{"compound": "zinc nickel oxide ZnNi4O5", "space_group": "C2/m", "method": "r2SCAN", "ΔHf [eV atom⁻¹]": -1.23}